According to mBJ, the indium gallium aluminum nitride In$_{3}$Ga$_{2}$AlN$_{6}$ (Cm) has a hole effective mass (harmonic mean over directions) of 0.573 m0.
At the rVV10 level, the magnesium cadmium lead oxide MgCd$_{2}$Pb$_{3}$O$_{6}$ (Imm2) (remark: doubtful: the gap is so narrow that the bands may be inverted) shows a hole effective mass (harmonic mean over directions) of 1.096 m0.
At the LAK level, CsSrBrCl2 (P4mm) (remark: doubtful) shows a hole effective mass (harmonic mean over directions) of 2.210 m0.
At the PBE level, HfSnSi$_{2}$O$_{8}$ (I$\bar{4}$m2) shows a hole effective mass (harmonic mean over directions) of 2.349 m0.
At the PBEsol level, rhombohedral boron nitride shows a hole effective mass (harmonic mean over directions) of 0.901 m0.
According to PBE, SnPtS$_{2}$Se$_{2}$ (Pm) (remark: doubtful: the gap is so narrow that the bands may be inverted) has a hole effective mass (harmonic mean over directions) of 0.273 m0.
At the GFN1-xTB (tight binding) level, HfGeSi$_{4}$N$_{8}$ (Pm) (remark: doubtful) shows a hole effective mass (harmonic mean over directions) of 1.617 m0.
According to PBEsol, ordered Hf$_{0.25}$Zr$_{0.75}$S$_{2}$ (P1) has a hole effective mass (harmonic mean over directions) of 0.358 m0, a highest Gamma-point phonon wavenumber of the calculated cell of 377.7 cm⁻¹ and a ΔE$_{mix}$ vs. Pca21 ZrS$_{2}$ and Pca21 HfS$_{2}$ of -0.030 meV atom⁻¹.